First-principles data

compound, space group, theory, result
NiCu, I41/amd, DFT-r2SCAN, V/N 10.9 Å³/atom
Ta4Nb3W, P4/mmm, DFT-r2SCAN, second-order elastic constant C11 287 GPa; second-order elastic constant C12 166 GPa; second-order elastic constant C13 158 GPa; second-order elastic constant C33 283 GPa; second-order elastic constant C44 50.2 GPa; second-order elastic constant C66 40.2 GPa